DFT results

alpha-quartz SiO2 (P3221), C on Si's site next to N on O's site, charge 0, C1 symmetry, atom: the defect's N, with 1 C and 1 Si as neighbours by r²SCAN => Einstein frequency along the stiffest axis (all other atoms fixed) 958 cm-1, single-atom vibrational frequency along the axis of intermediate stiffness with all other atoms frozen 495 cm-1, ν̃_E (softest axis, all other atoms fixed) 357 cm-1